Calculated properties

formula  space group  method  density ρ [g/cm^3]  mean nearest-neighbour (NN) spacing [Å]  length of lattice vector a [Å]  cell length c [Å]  mean distance d<sub>avg</sub> of the 6 nearest atoms from the Mo site [Å]
Hf<sub>2</sub>MoC<sub>3</sub>  #164  r2SCAN  11.60  2.256  3.211  7.840  2.223